A Si atom (in ISi; bonded to I, and to O and Ru of the surface) of reacted SiI4 (split into ISi (on O and Ru) and 3 × I (on Ru)) on O-precovered Ru(0001) (0.25 ML, hcp sites, 2×2) (coverage 0.99 per nm²) was studied in r²SCAN+rVV10 (remark: other products may be lower), where its bond distance R(Si–I) equals 2.48 Å, its r(Si_ads–O_surf) equals 1.60 Å, its r(Si_ads–Ru_surf) equals 2.31 Å and its vertical position with respect to the top non-H surface atom prior to adsorption equals 0.8 Å.